Within RPBE ΔSCF on r²SCAN+rVV10 geometries, a surface Co atom (bonded to 9 Co, and to Cl of the adsorbate; 0.1 Å above the adsorbate-free surface's top heavy atom; one of 6 alike) beside the adsorbed product of the step TiCl3* → TiCl2* + Cl* (earlier: TiCl4 dissociates at its bond to Cl) on bare Co(0001) (coverage 1.19 per nm²) (remark: its lab check passed, but had no case like this; its calibration, in a metal, may not carry over; the product may have lower forms; about the mean of a spin-split line) is found to have a core-level Co 2p3/2 binding energy (from the Fermi level, calibrated to one measured line) of 778.10 eV.